First-principles data

At the r2SCAN level, tetragonal VNiCuZn intermetallic in No. 99 shows a net magnetization of 0.00 μ_B/atom.
According to r2SCAN, rhombohedral potassium lanthanum plutonium oxide K4La3PuO8 in No. 166 has a net magnetization of 0.31 μ_B/atom.
At the r2SCAN+U level, trigonal rubidium calcium plutonium chloride RbCaPuCl6 in No. 163 shows a net magnetization of 0.56 μ_B/atom.
According to r2SCAN, orthorhombic MnNi5Zn6 intermetallic in No. 71 has a net magnetization of 0.31 μ_B/atom.
According to r2SCAN, TiNi5Pt6 in C2/m has a net magnetization of 0.45 μ_B/atom.
According to r2SCAN, triclinic copper manganese selenide CuMnSe2 in No. 1 has a net magnetization of 1.00 μ_B/atom.
At the r2SCAN+rVV10 level, monoclinic potassium neptunium plutonium telluride K2NpPuTe4 in No. 10 shows a net magnetization of 1.12 μ_B/atom.
At the r2SCAN+U level, triclinic iron gallium oxide Fe9Ga7O24 in No. 1 shows a net magnetization of 0.00 μ_B/atom.
At the r2SCAN+U level, triclinic lead vanadium fluoride PbVF6 in No. 2 shows a net magnetization of 0.12 μ_B/atom.
At the r2SCAN level, cubic copper manganese sulfide CuMn2S4 in No. 227 shows a net magnetization of 1.00 μ_B/atom.
At the r2SCAN level, cubic cesium chromium hydride Cs3CrH6 in No. 225 shows a net magnetization of 0.00 μ_B/atom.
At the r2SCAN level, Rb2BiPuO6 in Fm-3m shows a net magnetization of 0.00 μ_B/atom.
According to r2SCAN+rVV10, monoclinic mercury osmium oxide HgOsO4 in No. 15 has a net magnetization of 0.00 μ_B/atom.
At the r2SCAN+U level, CsPu3O9 in P-1 shows a net magnetization of 0.54 μ_B/atom.
According to r2SCAN, TiVGa in P4/nmm has a net magnetization of 0.00 μ_B/atom.
At the r2SCAN+rVV10 level, orthorhombic Rb2CuCl3F in No. 38 shows a net magnetization of 0.00 μ_B/atom.
At the r2SCAN+U level, orthorhombic cesium strontium plutonium chloride Cs2SrPuCl6 in No. 59 shows a net magnetization of 0.60 μ_B/atom.
At the r2SCAN+rVV10 level, monoclinic K3USb2Se6 in No. 12 shows a net magnetization of 0.00 μ_B/atom.
According to r2SCAN+U+rVV10, TlMnSbI6 in P312 has a net magnetization of 0.00 μ_B/atom.
At the r2SCAN level, Zr4Cu3Ga in Pmm2 shows a net magnetization of 0.05 μ_B/atom.
At the r2SCAN level, rhombohedral silver fluoride Ag2F3 in No. 167 shows a net magnetization of 0.20 μ_B/atom.
At the r2SCAN level, trigonal NiCu2 intermetallic in No. 164 shows a net magnetization of 0.00 μ_B/atom.
According to r2SCAN, tetragonal aluminum americium tantalum oxide AlAm2TaO6 in No. 87 has a net magnetization of 0.00 μ_B/atom.
At the r2SCAN level, Fe4Co in C2/m shows a net magnetization of 2.49 μ_B/atom.